Computed values

VPtNi in Pmmm
functional: DFT (PBEsol)
unit-cell parameter a: 2.656 angstrom
unit-cell parameter b: 3.591 angstrom
c-axis lattice parameter: 7.968 angstrom

lead bromide in Cmce, two-dimensional crystal, 2-layer
functional: r²SCAN+rVV10
ionization energy: 7.22 eV

w-boron nitride, (10$\bar{1}$0)-oriented surface, t$_{film}$ = 6.6 Å
functional: DFT (PBE)
theoretical band-gap energy: 4.45 eV
measured: bulk BN (hexagonal, P63/mmc): band gap 5.96 eV (indirect)

GaInAlN3 in C2/m, (100) surface, 7.5 Å film
functional: r2SCAN meta-GGA
electron affinity (EA): 6.34 eV

wurtzite ZnS in P63mc, (11-20) surface, 11.3 Å film
functional: PET-MAD-S 1.6+D3(BJ) (machine-learned potential)
surface energy: 0.66 J/m^2

Cs$_{2}$Ni$_{2}$PdSe$_{4}$ in C2/m
functional: DFT (PBE)
E$_{form}$: -0.70 eV atom⁻¹

Be4TeSe3 in P-43m
functional: DFT (PBEsol)
ε$_{s}$: 8.1

Zn$_{2}$PBr in P3m1, two-dimensional crystal, 2-layer
functional: HSE06 hybrid DFT
ionization energy: 4.44 eV

Ti$_{4}$CN$_{3}$ in P4/mmm, $\mathrm{C_{i}}^{0}$ defect, 32-atom supercell, elemental reference states
functional: DFT (PBE)
energy of formation: 5.39 eV

ScGaO$_{3}$ in R3c
functional: HSE06 hybrid DFT
theoretical band-gap energy: 5.30 eV

CuAu-type InGaAs$_{2}$, $\mathrm{V_{As}}^{0}$ defect, cell size N$_{atoms}$ = 32
functional: DFT (PBEsol)
remark: doubtful
total spin moment per cell: 0.402 Bohr magnetons
maximum local spin moment: 0.028 Bohr magnetons

molybdenum diphosphide in Cmc2$_{1}$
functional: r²SCAN+rVV10
mean density of states in a window of roughly ±0.2 eV centred on E$_{F}$: 0.159 states/eV per atom

CoNiAs$_{2}$ in P$\bar{3}$m1, (11$\bar{2}$0)-oriented surface, t$_{film}$ = 5.4 Å
functional: PET-OMat-S (machine-learned potential)
surface energy: 1.10 J/m^2

Ge$_{5}$Si$_{2}$C in P3m1, (11$\bar{2}$0)-oriented surface, t$_{film}$ = 9.4 Å
functional: DFT (PBE)
ionization energy: 4.53 eV

Mg$_{2}$Pt$_{3}$O$_{8}$ in R$\bar{3}$m, (0001)-oriented surface, t$_{film}$ = 14.5 Å
functional: DFT (PBE)
theoretical lowest direct band-gap energy E$_{dir}$: 1.354 eV

In$_{2}$PSb in P3m1, (11$\bar{2}$0)-oriented surface, t$_{film}$ = 4.4 Å
functional: HSE06 hybrid DFT
theoretical band-gap energy: 2.27 eV

Hf4PtS8Se2 in Cm, sheet, 2 layers
functional: PET-MAD-S 1.6+D3(BJ) (machine-learned potential)
cleavage energy E$_{cl}$: 0.37 J/m^2

ScInN$_{2}$ in P4/mmm, (110)-oriented surface, t$_{film}$ = 4.6 Å
functional: DFT (PBEsol)
surface energy: 1.03 J/m^2

LaCu$_{2}$Ge$_{2}$ in I4/mmm, (100)-oriented surface, t$_{film}$ = 8.4 Å
functional: PET-MAD-S 1.6 (machine-learned potential)
surface energy: 1.36 J/m^2

GaAlSb$_{2}$ in P3m1, (11$\bar{2}$0)-oriented surface, t$_{film}$ = 11.0 Å
functional: DFT (PBEsol)
electron affinity (EA): 3.95 eV

TiSiC$_{2}$ in P3m1, $\mathrm{Ti_{Si}}^{0}$ defect (site 2 of 2), -1.5% biaxial epitaxial strain on (0001) (ordered-phase indexing), 32-atom simulation cell, elemental phases as reference
functional: SevenNet-0 (machine-learned potential)
energy of formation: 0.27 eV

Zn$_{2}$SSe in R3m, (11$\bar{2}$0)-oriented surface, t$_{film}$ = 7.8 Å
functional: RPBE
theoretical band-gap energy: 2.35 eV

AlBN$_{2}$ in P3m1, (11$\bar{2}$0)-oriented surface, t$_{film}$ = 7.1 Å
functional: DFT (PBE)
ionization energy: 4.93 eV

CoNi3B2 in Fmm2, (110) surface, 7.2 Å film
functional: WC
net spin moment: 0.15 μB/atom